* C14 Be2W (space group P63/mmc), neutral W vacancy, 36-atom cell: SOGGA near-Fermi-level density of states (DOS, window half-width ≈ 0.4 eV) 0.255 states/eV per atom
* SnRuMg₂ (space group P6₃/mmc), Mg_Ru× center, cell size N_atoms = 32: OFR2 (remark: doubtful: the average over energy may be far from the value at the Fermi level itself, and can even change the other way) near-Fermi-level density of states (DOS, window half-width ≈ 0.4 eV) 0.532 states/eV per atom
* Cr₃CN (space group Cmcm), P_N center, site fraction 1/6: DFT-LDA near-Fermi-level density of states (DOS, window half-width ≈ 0.4 eV) 0.875 states/eV per atom
* Ru₂MgB₂ (space group P4/mbm), Pt_Ru center, site fraction 1/12: HSEsol near-Fermi-level density of states (DOS, window half-width ≈ 0.4 eV) 0.209 states/eV per atom
* SnCu₂Au₂ (space group I4mm): hybrid DFT (HSE06) near-Fermi-level density of states (DOS, window half-width ≈ 0.4 eV) 0.237 states/eV per atom
* BiSc₄Se₃ (space group Pmmm), Sc_Bi× center, cell size N_atoms = 32: DFT (PBEsol) near-Fermi-level density of states (DOS, window half-width ≈ 0.4 eV) 0.674 states/eV per atom
* Sn₃CoIr₂Sc₃ (space group P6̄2m), Zr_Sc center, site fraction 1/9: DFT (r2SCAN) near-Fermi-level density of states (DOS, window half-width ≈ 0.4 eV) 0.329 states/eV per atom, spin polarization P close to the Fermi level -13.65 %, net spin magnetic moment per cell 1.815 μB, maximum site-projected spin moment 0.829 μB
* CoFeTi₂Sb₂ (space group P4̄m2): DFT (r2SCAN) near-Fermi-level density of states (DOS, window half-width ≈ 0.4 eV) 0.361 states/eV per atom, spin polarization P close to the Fermi level -72.32 %, maximum site-projected spin moment 1.819 μB